- delafossite copper indium oxide in R-3m, #166, +1% biaxial strain in the (10-10) plane: HSEsol theoretical band gap 1.6 eV
- ZrSSe in R3m, #160: PBE density 4.412 g/cm³, mean distance to the nearest neighbour 2.616 Å, lattice constant a 7.556 Å, lattice constant c 18.47 Å, mean distance from the Zr site to its 6 nearest neighbours 2.642 Å
- hexagonal boron nitride, +2% biaxial strain in the (0001) plane, other dimensions held: LDA (remark: doubtful) hole mass (harmonic mean over directions) 0.938 m_e
- HgPbSeTe in R3m, #160: HSE06 theoretical smallest direct gap 1.018 eV
- NbPb2ScO6 in Amm2, #38: PBEsol bulk modulus 109 GPa
- BiSbSe3, two-dimensional crystal: HSEsol theoretical smallest direct gap 1.449 eV
- HfZr3N4 in R-3m: PBEsol density 9.023 g/cm³, mean distance to the nearest neighbour 2.258 Å, lattice constant a 3.208 Å, lattice constant c 31.48 Å, mean distance from the Zr site to its 6 nearest neighbours 2.281 Å
- FeCrCl3Br3 in R3, #146: LDA (remark: doubtful: it includes the strain energy of another functional's geometry) formation energy -1.0 eV per atom